At the HSE06 hybrid DFT level, ScCu2Au2Sn [Imm2] shows a near-Fermi-level density of states (DOS, window half-width ≈ 0.4 eV) of 0.421 states/eV per atom and a highest Γ-point phonon frequency of the simulation cell of 258.1 1/cm.
According to HSE06 hybrid DFT, rhombohedral CdPb₃S₄ [R3̄m] has a mean atomic volume of 24.9 Å³ per atom.
At the HSE06 hybrid DFT level, tetragonal Sn₂MgS₂Se [I4/mmm] (on the lattice of MgPb2S2Se) shows an average distance from each atom to its closest neighbor of 2.643 Å and an average distance from the Sn site to its 6 nearest neighbors of 2.991 Å.
According to evGW0@r²SCAN, tetragonal MgNaKTe₂ [I4̄m2] has a calculated E_gap of 3.21 eV.
When TiFe (CsCl type, Pm-3m) is measured, the Debye temperature is 529 K (Mossbauer lattice temperature from 78-295 K slope, bare Fe atom mass assumed, 57Fe Mossbauer recoil-free fraction). According to PET-OMAD-S (machine-learned potential), rhombohedral TiFe [R3̄m] has a Voigt-Reuss-Hill Poisson ratio ν_VRH of 0.294, an isotropic aggregate VP of 6.618 km/s, a polycrystalline shear wave velocity of 3.576 km/s and a Debye temperature derived from elastic moduli of 513.3 K.
In the lab, unstrained Mn3Si (DO3, Fm-3m) shows an ordered moment of 1.72 μB (for Mn, B site). At the GGA-PBEsol level, cubic Mn₃Si [Fm3̄m] (-3.6% uniaxial strain along [001]) (remark: doubtful) shows a near-Fermi-level density of states (DOS, window half-width ≈ 0.2 eV) of 1.059 states/eV per atom, a Fermi-surface average of vF of 1.734 10⁵ m/s, an electron spin polarization in an energy window around EF of 66.42 %, a maximum site-projected spin moment of 2.132 μB, a strain energy Es of 9.090 meV per atom and a longitudinal stress in uniaxial tension (+) or compression (−) of -6.992 GPa.
According to HSE06@PBE, tetragonal Zn₃Se₂Te [I4̄m2] has a calculated minimum direct band gap of 1.992 eV.
According to r2SCAN meta-GGA, tetragonal Sn₂In [I4/mmm] has a formation energy of 0.15 eV per atom.
At the DFT-LDA level, orthorhombic Zn₃HgSeTe₃ [Pmm2] (+1.12% shear strain between [100] and [010]) shows a calculated E_gap of 0.39 eV.
According to r²SCAN+D3(BJ), CsCdAs [C2/m] (remark: without LO-TO splitting) has a maximum zone-center phonon frequency (no LO-TO splitting) of 209 1/cm.
According to r²SCAN+D4, monoclinic Bi₃SbTe₄Br₄ [Cm] has a directionally averaged hole effective mass (harmonic mean) of 0.894 m_0.
At the GGA-PBEsol level, rhombohedral InKLi₂Cl₆ [R3̄] shows an electron effective mass of 0.81 m_0.
At the HSE06 hybrid DFT level, hexagonal CdRbP [P6₃/mmc] (on the lattice of KCdP) shows a calculated minimum direct band gap of 1.178 eV.
According to rev-vdW-DF2, Ca2AgIn [P4/mmm] has a formation energy of -0.41 eV per atom.
At the r2SCAN meta-GGA level, orthorhombic Au₆Mg₃Ca₂Li [Cmmm] shows an average distance from Li to its 14 nearest neighbors of 3.162 Å.
According to r2SCAN meta-GGA, monoclinic ZnMg₃SeTe₃ [Cm] has an electron effective mass of 0.19 m_0.
At the r2SCAN meta-GGA level, NaBiTi2O6 [P4mm] (remark: without LO-TO splitting) shows a maximum zone-center phonon frequency (no LO-TO splitting) of 800 1/cm.
According to evGW@r²SCAN, Cs3Li3Sb2 [R-3m] has a calculated E_gap of 2.46 eV.
According to GGA-PBEsol, triclinic NbTaSc₂O₈ [P1̄] has a bulk elastic modulus of 204 GPa.
At the GW (G0W0@r²SCAN) level, tetragonal Cd₈SeTe₇ [P4̄2m] (on the lattice of Hg8SeTe7) shows a calculated minimum direct band gap of 1.557 eV.
When unstrained CdSiP2 (chalcopyrite, I-42d) is measured, the smallest direct gap is 2.75 eV (300 K, electroreflectance). At the TASK level, orthorhombic CdSiP₂ [Pna2₁] (on the lattice of ZnSiP2) shows a calculated minimum direct band gap of 2.535 eV.
According to DFT-LDA, trigonal PSeCl [P3m1] (on the lattice of AsSeCl) (remark: without LO-TO splitting) has a maximum zone-center phonon frequency (no LO-TO splitting) of 360 1/cm.
According to GGA-PBEsol, hexagonal BaHOI [P6₃mc] (remark: without LO-TO splitting) has a maximum zone-center phonon frequency (no LO-TO splitting) of 3580 1/cm.
According to r2SCAN meta-GGA, tetragonal Ni₂Rh₂AsP [P4mm] has a calculated E_gap of 0.00 eV.